DFT results

Calculations on SrSbBi in P4/nmm with MACE-MPA-0 (machine-learned potential) yield a mean atomic volume of 36 Å3/atom.